Simulation summary

Task: estimate the r2SCAN+rVV10 result for the reaction Se-Se + HF → Se-F + H-Se of one molecule with one Se-Se bond in amorphous phase of As2Se3 (at one 2.33 Å bond picked as typical, with the attacked Se bonded to 1 Se and 1 As, and the leaving Se to 1 Se and 1 As at an angle of 103° to the bond, in the product) (remark: a learned potential made the glass).
Answer: distance from the attacked Se to the leaving Se 3.29 Å, distance from the attacked Se to the molecule's F 1.94 Å, distance from the molecule's F to the transferred H 2.99 Å and distance from the leaving Se to the transferred H 1.50 Å